Computed values

r2SCAN+rVV10 predicts that a shorted FeCAP made of (001)-oriented Pca21 ZrO2 and Mo(110) electrodes (8 cation planes thick, bcc Mo strained to fit the film, abrupt single-domain model, polarization counted from cubic fluorite, with 1/2 H added for each outermost cation at its top interface, polarized toward the top interface, at the interface that the polarization points toward) (remark: not checked against measurements; the film reconstructed here) has a number of contacts from film Zr to electrode Mo, normalized by interface area of 27.5 per nm², a closest Zr(film)···Mo(electrode) contact of 2.78 angstrom and a ⟨d⟩ of Zr(film)–Mo(electrode) contacts of 3.28 angstrom. transition-state theory with Eckart tunneling on r2SCAN-D4//ωB97X-D3(BJ) predicts that Mo(CH2CHCH2)4 + SiH4 → Mo(CH2CHCH2)3(SiH3) + CH3CHCH2 (silylation, gas phase) (remark: not checked against measurements; part of the path wasn't followed, so the barrier may be higher) has a log₁₀ of the rate coefficient in cm³ molecule⁻¹ s⁻¹ at 100 °C in the high-pressure limit of -26.9, a log₁₀ of the rate coefficient in cm³ molecule⁻¹ s⁻¹ at 200 °C in the high-pressure limit of -23.9, a log₁₀ of the rate coefficient in cm³ molecule⁻¹ s⁻¹ at 300 °C in the high-pressure limit of -21.9 and a log₁₀ of the rate coefficient in cm³ molecule⁻¹ s⁻¹ at 400 °C in the high-pressure limit of -20.5. ωB97M-V//r2SCAN+rVV10 gives the ligand transfer F* + SiCl3(CH3) → Cl* + SiFCl2(CH3), which hands Cl to a top Hf atom (originally bonded to 6 F) on amorphous form of HfF4 (periodic surface cell, 1.39 nm² in area) (remark: not checked against measurements; one site of one small amorphous model) an energy of adsorption before the reaction step (negative if bound) of -0.63 eV, a ΔEr from isolated reactants to desorbed products of -0.33 eV, a ΔE_rxn (separated reactants → adsorbed products, before desorption) of -0.95 eV and a reaction energy of the product desorption step of 0.62 eV. PBEsol predicts that boundary diffusion of interstitial B along the [1-10]-axis Σ3 (112) symmetric tilt grain boundary in CsCl-type RuAl (remark: not checked against measurements) has a migration energy along [1-10] of 1.87 eV, a migration energy along [11-1] of 2.56 eV, a lowest-direction migration energy relative to bulk of 0.50 eV and a migration barrier in the easiest direction minus the bulk's, plus the segregation energy of -0.86 eV. r2SCAN ΔSCF on r2SCAN+rVV10 geometries gives a surface Si atom (bonded to 4 Ni and Si, and to S of the adsorbate; 0.1 Å above the adsorbate-free surface's top heavy atom; one of 2 alike) beside intact adsorbed SF4 on clean NiSi(010) slab (Miller indices referred to the Pnma cell with b shortest) (adsorption density 0.89 nm⁻²) (remark: its lab check passed, but had no case like this; the thin slab distorts; the surface is metastable, as it has a lower form; at best metastable, as a reacted form is lower) an EB(Si 2p3/2) (EF = 0, calibrated to one experimental line) of 99.21 eV, a silicon 2p3/2 core-electron binding energy shift (ΔCEBE) from the same level in the substrate of -0.36 eV, a ΔBE_initial(Si 2p3/2) vs. substrate peak of -0.25 eV and a final-state term of ΔEB(Si 2p3/2) relative to the substrate peak of -0.11 eV. HSE06-D3(BJ)//r2SCAN+rVV10 gives the ligand transfer F* + SnCl4 → Cl* + SnFCl3, which hands Cl to a top Li atom (originally bonded to 5 F) on LiF(100) slab (periodic surface cell, 1.18 nm² in area) (remark: r2SCAN+rVV10 missed its lab check on barriers; no saddle was found) an energy barrier from the adsorbed state of 1.31 eV and a max_(i<j) (Ej − Ei) along the reaction path, including desorption of 1.31 eV. rev-vdW-DF2 gives the transition state for diffusion of F into the Co/Si-terminated CoSi(100) surface (the most weakly bound atom of an adsorbed layer of 5.1 F atoms/nm² (4 per cell), with the others left on the surface, between its most stable site on the surface and that up to 2.15 Å deep) (remark: the saddle leads to a state with another adatom moved) a maximum host displacement Δr_max due to all F atoms in the cell of 1.14 angstrom and a host-lattice strain energy per cell due to all F atoms of 2.25 eV. r2SCAN predicts that a Ga atom (with a share of the trapped electrons; neighbours O at 1.83, 1.92 and 1.96 Å; nearest metal Ga at 2.51 Å; 1.61 Å from the defect) at an O vacancy (charge 0; the missing O was bonded to 3 Ga; nearest metals Ga at 1.6 Å, Ga at 1.6 Å, Ga at 2.7 Å, Ga at 3.1 Å and Ga at 3.6 Å) in amorphous-phase Ga2O3 (remark: such values missed their lab check; a learned potential made the glass) has a ⁷¹Ga quadrupole coupling constant (C_Q) of -27.8 MHz and a quadrupolar asymmetry of 0.42.